First-principles data

At the HSE06 ΔSCF on r²SCAN geometries level, the Na-Si pair (Na<sub>Zn</sub>–Si<sub>Zn</sub>) in ZnO (zinc oxide) (charge +1, atom: Na with 4 O at 2.16 to 2.26 Å, part of the defect) (remark: such values missed their lab check, which had only other elements) shows a ΔE<sub>B</sub>(Na 1s) relative to Na_Zn (q = -1) of 1.10 eV.